Simulation summary

Task: estimate the HSE06+BSE result for ZnTa2O6 (C2/m).
Answer: binding energy Eb of the lowest-energy direct exciton 0.637 eV, excitation energy of the lowest-lying bright excitonic state 5.245 eV and refractive index at 589 nm including excitonic effects 2.165